First-principles data

trigonal SnNbHfS6 (P312, trigonal) by HSE06+D3(BJ) (remark: doubtful: it includes the strain energy of another functional's geometry) -> formation enthalpy -1.13 eV per atom
hexagonal Al3MnZr3Si2 (P-62m, hexagonal) by r²SCAN -> formation enthalpy -0.61 eV per atom